DFT results

HSEsol predicts that Mg₅Cd in Amm2, No. 38 (remark: doubtful) has a density of states within about 0.2 eV of the Fermi level of 0.283 states/eV per atom.

DFT (r2SCAN) predicts that Nb₃Ir₂ in P4/mmm, No. 123 (in the V₃Ir₂ lattice) (remark: doubtful) has a density of states within about 0.2 eV of the Fermi level of 0.728 states/eV per atom.

rMS-RPBEl gives Ag₆InSn₂ in C2/m, No. 12 a density of states within about 0.2 eV of the Fermi level of 0.338 states/eV per atom.

WC gives Y₄AlS₃ in I4/mmm, No. 139 (in the Y₄InS₃ lattice) a density of states within about 0.2 eV of the Fermi level of 0.289 states/eV per atom.

hybrid DFT (HSE06) gives NiGeS₃ in P3̄1m, No. 162 (remark: doubtful) a density of states within about 0.2 eV of the Fermi level of 0.136 states/eV per atom.

WC predicts that WV2C in Cmcm has a density of states within about 0.2 eV of the Fermi level of 0.484 states/eV per atom.

DFT (PBEsol) predicts that TaIr₂In in P4/mmm, No. 123 (in the TaCo₂In lattice) has a density of states within about 0.2 eV of the Fermi level of 1.097 states/eV per atom and a mean Fermi velocity of 3.210 10⁵ m/s.

TASK gives Ca₂Pt₂Pd₂P₃ in I4̄m2, No. 119 a density of states within about 0.2 eV of the Fermi level of 0.335 states/eV per atom.

optPBE-vdW predicts that Zr₃Co₂Ga₃ in P6̄2m, No. 189 (+6.75% [11̄00]/[0001] shear strain) has a density of states within about 0.2 eV of the Fermi level of 0.587 states/eV per atom.

DFT (r2SCAN) predicts that Rh₄Ru in R3̄m, No. 166 (in the Rh₄Ni lattice) has a density of states within about 0.2 eV of the Fermi level of 1.094 states/eV per atom.

optB86b-vdW predicts that Au₂CuIn in I4/mmm, No. 139 has a density of states within about 0.2 eV of the Fermi level of 0.285 states/eV per atom and a mean Fermi velocity of 13.06 10⁵ m/s.

hybrid DFT (HSE06) predicts that CoNi₄Al₅ in P3m1, No. 156 (external pressure of 8 GPa) has a density of states within about 0.2 eV of the Fermi level of 0.306 states/eV per atom, a spin polarisation near the Fermi level of -14.24 % and a largest spin moment on one atom of 1.769 μB.